Task: estimate the PBEsol result for CsCl-type ScIr.
Answer: calculated density 12.14 g/cm^3, energy above the convex hull of competing phases -113 meV/atom and Fermi-level density of states 0.22 per eV per atom

Task: estimate the r2SCAN result for Bi2CdO4 (P42/mbc).
Answer: calculated density 7.63 g/cm^3, energy above the convex hull of competing phases 38 meV/atom and cohesive energy per atom 3.65 eV/atom